Simulation summary

Formula, Symmetry, Case, Theory, Remark, "Activation energy for W-vacancy-mediated diffusion at equilibrium under W-rich conditions, referenced to the most stable site [eV]", "C-rich equilibrium activation enthalpy of diffusion via V_W, with its most stable site as the zero of energy [eV]"
hexagonal WC, No. 187, "Sn impurity, chemical-potential range limited by precipitation of the pure elements or by vacancies forming spontaneously, without other compounds as competing phases", r2SCAN, this method missed its lab check, 9.77, 9.31